First-principles data

According to one-shot HSE06 on r2SCAN+rVV10 orbitals and geometries, a free-standing (110) film of 10 cation layers cut from rock salt (Fm-3m) AlN (2×2 cell, with 5 H2O taken up on each face per 46 Å² cell) (remark: not checked against measurements) has a relative energy (bulk P63mc wurtzite plus free H2O at 0 K set to zero) of -31.1 meV per cation and a bulk energy of the source polymorph relative to wurtzite (P63mc) of 314.4 meV per cation.